Formula	System	Method	Remark	Result
clean AlN(0001)-(2×2) with Al adatoms	reaction AlCH3(g) → AlCH3* (adsorption of a growth species), in-plane supercell area 1.00 nm²	RPBE//r²SCAN+rVV10	not checked against measurements	adsorption energy E_ads (negative if bound) -2.43 eV
one Ne atom on free-standing monolayer h-BN with a four-atom hole (one N and its three neighbours) whose 6 rim atoms each carry one H	-	HSE06-D3(BJ) on r²SCAN+rVV10 geometries	r2SCAN+rVV10 missed its lab check on the few such cases measured	energy of physisorption (negative if energetically favourable) -0.040 eV
AlCl3 on bare, buckled-dimer Si0.5Ge0.5(100) with p(2×2) periodicity	associative (non-dissociative) adsorption at 0.82 nm⁻²	HSE06-D3//r²SCAN+rVV10	the same calculation in r2SCAN+rVV10 missed its lab check; one random arrangement of the alloy	E(adsorbate/surface) − E(surface) − ½E(Al2Cl6) -1.51 eV
atomic B on the Cu(111) surface	2.0 B atoms/nm², most stable site	r²SCAN+rVV10 on rescaled rev-vdW-DF2 geometries	the same calculation in rev-vdW-DF2 missed its lab check on pure metals	adsorption energy of B relative to gas-phase BH3 − 3/2 H2 (negative = exothermic) 0.95 eV
AlMe2Cl adsorbed on α-quartz SiO2(0001) with 9.7 F per nm²	associative (non-dissociative) adsorption at 0.70 nm⁻²	HSE06-D3//r²SCAN+rVV10	not checked against measurements; at best metastable, as a reacted form is lower in r2SCAN+rVV10	adsorption energy referenced to ½ [Me2AlCl]2 0.15 eV
dimethylaluminum chloride on clean Ta(110)	associative (non-dissociative) adsorption at 0.81 nm⁻²	vdW-DF2	the same calculation in r2SCAN+rVV10 missed its lab check; at best metastable, as a reacted form is lower in r2SCAN+rVV10	adsorption energy referenced to ½ [Me2AlCl]2 -0.69 eV
one Ar atom on free-standing pristine monolayer InSe	-	HSE06-D3(BJ) on r²SCAN+rVV10 geometries	r2SCAN+rVV10 missed its lab check on the few such cases measured	energy of physisorption (negative if energetically favourable) -0.115 eV; energy in the potential well inside the pore with respect to the isolated gas species 2.35 eV
atomic S on the Si-terminated C54-TiSi2(111) surface	axes a < b < c, 1.5 S atoms/nm², most stable site	r²SCAN+rVV10 on rescaled rev-vdW-DF2 geometries	the same calculation in rev-vdW-DF2 missed its lab check on pure metals; the clean surface is partly reconstructed	reaction energy for H2S(g) → S(ads) + H2(g) (negative if exothermic) -1.32 eV